HfNi2Cu (space group I4/mmm) by r2SCAN → worst-axis resistivity scaling figure of merit ρ_0 × λ 14.2 ×10⁻¹⁶ Ω m²
Li5RhO4 (space group P2/m) by r2SCAN → m_e* (DOS) 6.6 m_0, electron effective density of states (Nc) at 300 K 4.2e+20 cm^-3, splitting between the lowest and second-lowest conduction bands 0.24 eV, effective hole mass 3.4 m_0, m_h* (DOS) 4.3 m_0, N_V (300 K) 2.2e+20 cm^-3